First-principles data

Crystal	Space group	Theory	Result
K2Ag2Br5	P4/mmm	r2SCAN+rVV10	nearest-neighbour bond length d(Ag–Br) 2.64 Å; nearest-neighbour bond length d(K–Br) 3.32 Å
Rb3K3Se4S2	P-62m	r2SCAN+rVV10	shortest S–S distance 2.14 Å; shortest Se–Se distance 2.40 Å; nearest-neighbour bond length d(Rb–S) 3.28 Å; nearest-neighbour bond length d(K–S) 3.33 Å
Ta2NiSi2	C2/m	r2SCAN meta-GGA	nearest-neighbour bond length d(Ni–Si) 2.21 Å; nearest-neighbour bond length d(Ta–Si) 2.60 Å
Na2Pb2MgO6	C2/m	r2SCAN meta-GGA	nearest-neighbour bond length d(Mg–O) 2.07 Å; nearest-neighbour bond length d(Pb–O) 2.18 Å; nearest-neighbour bond length d(Na–O) 2.40 Å
Ba6Au2NS	P21/c	r2SCAN+rVV10	nearest-neighbour bond length d(Ba–N) 2.71 Å; nearest-neighbour bond length d(Ba–S) 3.09 Å; nearest-neighbour bond length d(Ba–Au) 3.29 Å
Ba2IrPtSn4	Amm2	r2SCAN meta-GGA	nearest-neighbour bond length d(Ir–Sn) 2.75 Å; nearest-neighbour bond length d(Pt–Sn) 2.78 Å; nearest-neighbour bond length d(Ba–Ir) 3.44 Å; nearest-neighbour bond length d(Ba–Pt) 3.46 Å
YNb2Si2	I4/mmm	r2SCAN meta-GGA	shortest Si–Si distance 2.38 Å; nearest-neighbour bond length d(Nb–Si) 2.65 Å; nearest-neighbour bond length d(Y–Si) 3.08 Å
Gd3Co4Ge13	Pm-3n	r2SCAN meta-GGA	nearest-neighbour bond length d(Co–Ge) 2.39 Å; shortest Ge–Ge distance 2.68 Å; nearest-neighbour bond length d(Gd–Ge) 3.07 Å
MgRhSn	P-62m	r2SCAN meta-GGA	nearest-neighbour bond length d(Rh–Sn) 2.70 Å; nearest-neighbour bond length d(Mg–Rh) 2.86 Å
Sr2MgZn3Si4	P-4m2	r2SCAN meta-GGA	nearest-neighbour bond length d(Zn–Si) 2.46 Å; nearest-neighbour bond length d(Mg–Si) 2.64 Å; nearest-neighbour bond length d(Sr–Zn) 3.28 Å
Na3CdIn3Cl8	R-3m	r2SCAN+rVV10	nearest-neighbour bond length d(Cd–Cl) 2.65 Å; nearest-neighbour bond length d(Na–Cl) 2.77 Å; nearest-neighbour bond length d(In–Cl) 3.16 Å
Sc7Pd2Te2	Imm2	r2SCAN meta-GGA	nearest-neighbour bond length d(Sc–Pd) 2.67 Å; nearest-neighbour bond length d(Sc–Te) 2.94 Å
C18H18N4O6	P1	r2SCAN+rVV10	shortest C–C distance 1.38 Å
C8H8INO4S	P-1	r2SCAN+rVV10	nearest-neighbour bond length d(C–I) 2.10 Å
La3NiSn3	C2/m	r2SCAN meta-GGA	nearest-neighbour bond length d(Ni–Sn) 2.63 Å; shortest Sn–Sn distance 2.99 Å; nearest-neighbour bond length d(La–Sn) 3.26 Å
Ba2PtZrO6	Fm-3m	r2SCAN meta-GGA	nearest-neighbour bond length d(Pt–O) 2.02 Å; nearest-neighbour bond length d(Zr–O) 2.08 Å; nearest-neighbour bond length d(Ba–O) 2.90 Å